Calculated properties

| Formula | Space group | System | Functional | Remark | Electron effective mass m* [m_0] | experimental value |
|---|---|---|---|---|---|---|
| Ge2STe | Cm | - | PBEsol | doubtful: the gap is so narrow that the bands may be inverted | 0.11 | - |
| Zn2STe | P-4m2 | - | rev-vdW-DF2 | - | 0.10 | - |
| ordered Hf₀.₅Ti₀.₅I₄ | P2, #3 | +1% strain along [100], no Poisson relaxation | PBE+D3(BJ) | doubtful | 2.20 | - |
| Ca₂BiTaO₆ | I4/m, #87 | - | PBE | - | 0.66 | - |
| cubic BaTiO₃ | Pm-3m, #221 | +1% strain along [110], no Poisson relaxation | r2SCAN | - | 0.65 | unstrained BaTiO3 (phase not stated): electron mass = 10 m_e (smallest effective mass, slightly oxygen-deficient) |
| LiNbO3-type ZnGeO3 | R3c | +1% biaxial strain in the (10-10) plane | PBE | - | 0.20 | - |
| Cu₂Se | Pn-3m, #224 | P = 3 GPa | r2SCAN | - | 0.25 | - |
| BAs | F-43m, #216 | cell parameters taken from BP | TASK | - | 0.27 | - |
| HfGeTi2O8 | Pmm2 | +1.5% shear strain between [010] and [001] | PBE+D3(BJ) | - | 0.56 | - |
| CsHgAs3O6 | R3 | +2% biaxial strain in the (0001) plane, other dimensions held | PBEsol | doubtful | 1.17 | - |
| Li₅AgCl₆ | P-3m1, #164 | - | PBEsol | - | 0.72 | - |
| ordered KSnAs₀.₅Sb₀.₅ | P3m1, #156 | -1% [1-100] uniaxial strain | PBE | doubtful: the gap is so narrow that the bands may be inverted | 0.42 | - |